At the r2SCAN level, L12 triiron aluminide (110) (Pm$\bar{3}$m) (terminated by FeAl over 2 Fe) shows a workfunction of 4.03 eV.

According to r2SCAN, chalcopyrite InGaP$_{2}$ (101) (I$\bar{4}$2d) (terminated by a half-occupied layer of P over In, from the bulk band edges) has an ionization potential of 5.08 eV.